Computed values

crystal  symmetry  case  theory  remark  result
gaseous SiMe3  -  name: trimethylsilyl radical  G0W0@ωB97X-D3(BJ)//ωB97X-D3(BJ)  not checked against measurements  binding energy of occupied level 7, counted from the highest, with levels of like energy grouped 15.7 eV; binding energy of occupied level 8, counted from the highest, with levels of like energy grouped 22.1 eV; binding energy of occupied level 9, counted from the highest, with levels of like energy grouped 22.9 eV
amorphous Ga-Zn oxide (Ga:Zn = 5:1)  -  O atom (bonded to 2 Ga and 1 Zn; 2.95 Å from the defect) at an O vacancy (charge +2; the missing O was bonded to 3 Ga; nearest metals Ga at 1.9 Å, Ga at 2.8 Å, Ga at 2.9 Å, Ga at 3.1 Å and Ga at 3.6 Å)  r2SCAN  not checked against measurements; a learned potential made the glass; includes a lasting rearrangement of the glass; without the cell's charged background, about 0.2 eV higher per unit of positive charge; with the core hole its sign may differ  initial-state ΔBE(O 1s) vs. the O mean in the defect-free film -0.27 eV; O 1s binding energy shift without final-state effects, relative to the same atom in the absence of the defect 0.23 eV
HfZrO$_{4}$ (HZO)  Cmmm  cerium-on-zirconium substitution, Δμ$_{i}$ = 0 for all elements, relative to the elemental phases  rev-vdW-DF2 with HSE06 band edges  not checked against measurements  formation energy with the Fermi level at midgap 0.92 eV; preferred defect charge q with the electron chemical potential at mid-gap 0.00 e
amorphous InZnO_x (In/Zn = 2/1)  -  O atom (neighbours Zn at 2.17 Å (which has 5 O), In at 2.27 Å (5 O), In at 2.28 Å (5 O), In at 2.30 Å (5 O), In at 2.31 Å (6 O); 2.33 Å from the defect) at an O vacancy (charge 0; the missing O was bonded to 3 In; nearest metals In at 1.7 Å, In at 2.3 Å, In at 2.5 Å, In at 3.0 Å and In at 3.2 Å)  LAK on r2SCAN geometries  such values missed their lab check; a learned potential made the glass; the structure isn't a minimum in HSE06  C_Q(¹⁷O) 1.67 MHz; η$_{Q}$ 0.85
V_Ga close to the coherent Al$_{0.5}$Ga$_{0.5}$N/GaN(0001) heterointerface, Al$_{0.5}$Ga$_{0.5}$N strained to GaN  -  d = 1.6 Å from interface 2 into GaN, (000-1) N-face of GaN abutting Al$_{0.5}$Ga$_{0.5}$N, NN: 4 N  HISS  one site in one model; the defect moves or rebonds away from this site; not converged with the cell's size; a broken-symmetry spin state; the same calculation in HSE06 missed its lab check  effective correlation energy U (negative for negative-U behavior), charge state +2 -0.85 eV
aqueous cleavage of the Sn-O bond of Sn(OH)3-OZn(OH)(H2O)2 (a cluster model of an oxide of In, Ga, Zn or Sn, such as IGZO or ITO) by H2O2 (keeping its O-O bond)  -  extra explicit waters: 3, etchant: 1 M, path: new group binds to the metal first  ωB97M-V/SMD//B3LYP-D4  this method missed its lab check; includes the metal's uptake of water; the metal may hold too few waters; forms with a further bridge, which can be much lower, were left out  electronic energy of the reactant complex relative to the isolated reactants -175.3 kJ/mol; electronic energy of TS1 (Sn–O bond formation) relative to the isolated reactants -133.6 kJ/mol; electronic energy of INT1 (scissile bond intact, new group other than water bound to the metal) relative to the isolated reactants -151.4 kJ/mol; electronic energy of TS2 (2 H transfers) relative to the separated reactants -123.2 kJ/mol; relative electronic energy of intermediate 2 with the bond uncleaved and a new ligand other than water at the metal center (separated reactants = 0) -172.9 kJ/mol; ΔE(TS3, Sn–O cleavage) relative to isolated reactants -123.7 kJ/mol
SiH$_{3}$I adsorbate on a Sc/Si-terminated ScSi(010) slab (bulk axes c < a < b)  -  -  detailed balance with unit sticking on optB88-vdW//rev-vdW-DF2  the same calculation in rev-vdW-DF2 missed its lab check on binding energies; a pose with a barely broken bond is lower; some starts fell apart, so it may be short-lived  log10 of the desorption rate constant in s⁻¹ at 200 °C -4.1; log10 of the desorption rate constant in s⁻¹ at 300 °C -0.6; log10 of the desorption rate constant in s⁻¹ at 400 °C 1.9
wurtzite aluminum nitride  P6$_{3}$mc  lithium-scandium pair (Li$_\text{Al}$–Sc$_\text{Al}$), charge +1, spin 3/2, about Cs symmetry, nucleus: Al with 4 N at 1.85 to 1.91 Å, 1.91 Å from the atom with the most spin, mean of 2 alike  r2SCAN on HSE06 geometries  -  ²⁷Al C$_{Q}$ 4.41 MHz; net spin within the atom's Voronoi cell -0.004 electrons
aqueous-phase reaction Si(CH$_{2}$CH$_{2}$CF$_{3}$)(OH)$_{2}$-OSiH$_{3}$ + HF breaking the Si-O bond (cluster model of a low-k film or silane monolayer)  -  3 additional explicit H₂O, etchant at 1 mol L⁻¹, associative reaction path  PBE0-D3(BJ)/SMD//B3LYP-D4  this method missed its lab check  ΔG‡ at 25 °C (maximum rise in G from the reactants or any prior minimum) 65.7 kJ/mol; log10 of the per-bond transition state theory rate in s⁻¹ at 25 °C in 1 M etchant 1.3
reaction of adsorbed Ir(CH$_{2}$CHCH$_{2}$)(CO)$_{3}$ with adsorbed O to give adsorbed Ir(CO)$_{3}$ and adsorbed CH$_{2}$CH(CH$_{2}$)O on Ir(111) pre-covered with 7.4 O atoms per nm²  -  1.61 nm² surface supercell  optB88-vdW//rev-vdW-DF2  the same calculation in rev-vdW-DF2 missed its lab check on clean surfaces' barriers; a ligand is bound by another atom than usual; an adsorbed state may be short-lived; the barrier may be far too high, as the path may not begin at the reactant's lowest pose; a lower path, on which other bonds change too, may exist; the barrier may be too low, as DFT didn't follow the whole path; a lower path may have been missed  reaction barrier referenced to the separately adsorbed reactants 2.93 eV
a free-standing (10-10) film of 12 cation layers cut from α (corundum, R-3c) Al2O3  -  indexed on a 4.8 × 4.8 × 13.0 Å cell, with 2 × (3 O replaced by 2 N) on each face per 62 Å² cell  r2SCAN+rVV10  not checked against measurements  effective coordination number in cation layer 1 from the surface, averaged over both faces 3.4; effective coordination number in cation layer 2 from the surface, averaged over both faces 4.3; effective coordination number in cation layer 3 from the surface, averaged over both faces 5.3; effective coordination number in cation layer 4 from the surface, averaged over both faces 5.7; effective coordination number in cation layer 5 from the surface, averaged over both faces 5.8; effective coordination number in cation layer 6 from the surface, averaged over both faces 5.8
AlH(CH$_{3}$)$_{2}$(ad) → Al(CH$_{3}$)$_{2}$(ad) + H(ad) on Al/Ir-terminated IrAl(110) precovered with 15.6 × 10¹⁴ Ir atoms/cm²  -  1.02 nm² surface supercell  optB88-vdW//rev-vdW-DF2  this method puts whole depositions too far uphill; a bond is so stretched that an adsorbate may be little more than its pieces; a pose with a barely broken bond is lower; an adsorbed state may be short-lived; it may split as it lands  energy of reaction with all species adsorbed separately -0.09 eV
amorphous In-Zn oxide (In:Zn = 1:3)  -  O atom (bonded to 2 In and 2 Zn; to 1 In and 2 Zn without the defect; 3.99 Å from the defect) at an O vacancy holding two H (charge 0; as two H on metals; the missing O was bonded to 1 In and 3 Zn; nearest metals In at 2.0 Å, Zn at 2.1 Å, Zn at 2.1 Å, Zn at 2.3 Å and In at 3.3 Å)  r2SCAN  not checked against measurements; a learned potential made the glass; with the core hole its sign may differ  initial-state ΔBE(O 1s) vs. the O mean in the defect-free film -0.35 eV; O 1s binding energy shift without final-state effects, relative to the same atom in the absence of the defect -0.03 eV
quartz-type germanium dioxide  -  boron-on-germanium substitution, net magnetization 1 μB (q = 0), 0 μB (q = -1)  DD-r2SCAN  such values missed their lab check  vertical optical emission energy, conduction band to defect, charge 0 before capture 1.99 eV; Franck-Condon photoionization energy for electron release from charge -1 5.98 eV; E$_{em}$ for hole capture at q = -1 (vertical, if radiative) 1.84 eV; vertical photoionization energy for hole emission from charge state 0 5.84 eV
wurtzite gallium nitride  -  manganese-scandium pair (Mn$_\text{Ga}$–Sc$_\text{Ga}$), charge 0, spin 2, about Cs symmetry, nucleus: Ga with 4 N at 1.93 to 1.96 Å, 3.22 Å from the atom with the most spin, mean of 2 alike  HSE06  the isotropic part lacks core polarization  Fermi contact term for ⁶⁹Ga 18.4 MHz; anisotropic part (A∥ − a$_{iso}$)/2 of the ⁶⁹Ga hyperfine interaction 1.39 MHz
α-quartz SiO2  P3221  Sn on Si's site next to interstitial Na, in its lowest form at each charge  DD-r2SCAN  depends on the cell's size; not checked against measurements  d(E$_{T}$ − E$_{V}$)/dp, +1/0 level 105 meV/GPa; pressure coefficient of the energy separation from the (+1/0) level up to the CBM 24 meV/GPa
Al(CH3)2Cl adsorbed on Al-terminated θ-CuAl2(001) precovered with 2.2 hfac per nm²  -  1.83 nm² cell, hfac: hexafluoroacetylacetonate  r2SCAN+rVV10//rev-vdW-DF2  the same calculation in rev-vdW-DF2 missed its lab check on clean surfaces; the layer rearranges into a lower form than its reference; the layer has a lower arrangement that the search missed; the search may have missed a lower arrangement of the layer; the clean surface's cell may differ in width; it binds differently on the clean surface  coverage-induced change in adsorption energy from the clean surface (positive if weaker) 0.21 eV
gaseous Mo(CO)4(NH3)  -  name: amminetetracarbonylmolybdenum  G0W0@ωB97X-D3(BJ)//ωB97X-D3(BJ)  not checked against measurements  binding energy of occupied level 7, counted from the highest, with levels of like energy grouped 14.5 eV; binding energy of occupied level 8, counted from the highest, with levels of like energy grouped 15.3 eV; binding energy of occupied level 9, counted from the highest, with levels of like energy grouped 17.5 eV; binding energy of occupied level 10, counted from the highest, with levels of like energy grouped 18.1 eV; binding energy of occupied level 11, counted from the highest, with levels of like energy grouped 18.3 eV; binding energy of occupied level 12, counted from the highest, with levels of like energy grouped 18.5 eV
cleavage of SiH$_{3}$Cl* into SiH$_{2}$Cl* + H* on a NiSi$_{2}$(111) slab terminated by Si and pre-covered by 1.7 PF$_{3}$ per nm²  -  1.15 nm² surface supercell  r2SCAN+rVV10//rev-vdW-DF2  the same calculation in rev-vdW-DF2 missed its lab check on clean surfaces' barriers; an adsorbed state may be short-lived  activation barrier for the back reaction starting from separately adsorbed products 1.67 eV
amorphous GaZnO_x (Ga/Zn = 2/1)  -  O atom (bonded to 2 Ga and 1 Zn; 3.10 Å from the defect) at an O vacancy holding one H (charge +1; as H on metal; the missing O was bonded to 2 Ga and 2 Zn; nearest metals Ga at 2.2 Å, Zn at 2.4 Å, Ga at 2.4 Å, Zn at 2.6 Å and Ga at 3.5 Å)  LAK on r2SCAN geometries  such values missed their lab check; a learned potential made the glass  C_Q(¹⁷O) 4.55 MHz
B_i point defect near the SiO$_{2}$-on-Si$_{3}$N$_{4}$ interface  -  1.1 Å into the amorphous Si3N4 from interface 2, bonded to 1 N + 2 O at charge +3, bonded to 1 N + 1 O + 1 Si at charge -1  TASK  one site in one model; the glass itself may hold the carrier; includes a wider rearrangement of the stack; its rebonding leaves an atom further out short of a bond; the same calculation in HSE06 missed its lab check  ε(+3/+1) − E$_{VBM}$, a-Si$_{3}$N$_{4}$ 0.79 eV
reaction Hf(CH3O)(MeCp)2(CH3)(NH)* → Hf(CH3O)(MeCp)2(CH3)* + NH* on Hf/N-terminated HfN(100)  -  -  rev-vdW-DF2  this method puts whole depositions too far uphill  energy of reaction with all species adsorbed separately 0.26 eV
diamond(111), with one H on each top C atom, after adsorbing 1.1 HCl per nm²  -  reaction HCl(g) → HCl(surface, split or whole), surface unit cell of 0.88 nm²  rev-vdW-DF2//r2SCAN+rVV10  r2SCAN+rVV10 missed its lab check on metals; a rebuilt layer, which a real surface needn't reach  integral reaction energy at this coverage, averaged from zero coverage 2.74 eV
amorphous InZnO_x (In/Zn = 5/1)  -  In atom (bonded to 5 O; 3.64 Å from the defect) at an O vacancy (charge +2; the missing O was bonded to 3 In; nearest metals In at 1.9 Å, In at 2.1 Å, In at 3.0 Å, In at 3.6 Å and In at 3.7 Å)  LAK on r2SCAN geometries  such values missed their lab check, which had only other elements; a learned potential made the glass; includes a lasting rearrangement of the glass  ¹¹⁵In C_Q 320 MHz